Calculated properties

Q: What does r²SCAN + spin-orbit coupling give for V2FeCo9 (P4/mmm)?
A: The spin magnetization is 1.10 T.